First-principles data

At the PET-OMAD-S (machine-learned potential) level, CaIrPtSi2 (P4/nmm) shows a bulk modulus of 146 GPa. At the r2SCAN level, LaPtGa2(001) surface (Cmcm) (8.6 Å film) shows a specific surface energy of 1.28 J/m². At the r2SCAN+SOC level, a neutral Te vacancy (site 1 of 2) in La6GeP2Te3 (P-1) (36-atom cell) shows a density of states within about 0.4 eV of the Fermi energy of 0.456 states/eV per atom. At the PBEsol level, a neutral N vacancy (2-fold site) in In4Al2N3P3 (Cm) (36-atom cell) shows a density of states within about 0.4 eV of the Fermi energy of 0.175 states/eV per atom.